Calculated properties

Q: What does LDA give for polar orthorhombic (Pca21) Hf0.5Zr0.5O2 with La on 6.25% of the cation sites and H on 3.12% of the anion sites (mechanically free, single Hf15Zr15La2O62H2 SQS, monodomain, long axis as 1, polarization as 3, sign of P taken from the fluorite reference) (remark: not checked against measurements)?
A: The stiffness matrix element C11 is 383 GPa, the stiffness matrix element C22 is 377 GPa, the stiffness matrix element C33 is 363 GPa, the stiffness matrix element C23 is 132 GPa, the stiffness matrix element C13 is 126 GPa and the stiffness matrix element C12 is 160 GPa.